Mo2STe3 [No. 12], 2D slab, 3 layers
functional: rVV10
remark: doubtful
ionisation energy: 4.93 eV

Pb5Se4Te [I4/mmm], (110) surface, 12.4 Å film
functional: r2SCAN
EA: 3.38 eV

CGa2NSc4 [No. 164], V_Sc^× center (next to 3 C), 32-atom cell, from the pure elements
functional: SevenNet-l3i5 (machine-learned potential)
defect formation enthalpy ΔHf: 4.36 eV

wolframite-type MgMoO4 [P2/c], Au substituting for Mg, 1 in 4
functional: PBEsol
energy of substitution: 7.38 eV